First-principles data

## La₂TeSO₂ (C2/m, no. 12), superlattice with 4/4 periodicity
PBEsol results
formation enthalpy: -2.58 eV atom⁻¹